compound & symmetry & theory & energy relative to the composition-weighted average of Fe2Pd7 and Ni2Pd7 in their Fmmm forms [meV per atom] & Poisson's ratio (Voigt–Reuss–Hill average) & longitudinal wave velocity of the polycrystalline aggregate [km/s] & speed of sound (shear waves, polycrystal) [km/s] & θD from elastic constants [K] \\
\hline
FeNiPd7 & Fmm2 & DFT (PBEsol) & -23.74 & 0.336 & 5.144 & 2.555 & 355.4 \\